Formula & System & Method & Remark & Result \\
\hline
missing O atom with N added, near the boundary of amorphous HfO₂ on amorphous In₃GaZn₂O₈ & z = 2.9 Å into amorphous In₃GaZn₂O₈, with z = 0 at interface 1 & HISS & one site in one model; a metastable level in HSE06; the same calculation in HSE06 missed its lab check & transition level above valence band of amorphous In3GaZn2O8 (+2/+1) 2.17 eV; transition level above valence band of amorphous In3GaZn2O8 (+1/0) 2.11 eV; transition level above valence band of amorphous In3GaZn2O8 (0/-1) 1.71 eV \\
an O vacancy with added N near the interface of amorphous Al2O3 on amorphous In3GaZn2O8 & 0.4 Å into the amorphous Al2O3 from interface 2 & HISS & one site in one model; includes a wider rearrangement of the stack; the same calculation in HSE06 missed its lab check & transition level above valence band of amorphous In3GaZn2O8 (+4/+2) 1.80 eV; transition level above valence band of amorphous In3GaZn2O8 (+2/-1) 2.41 eV \\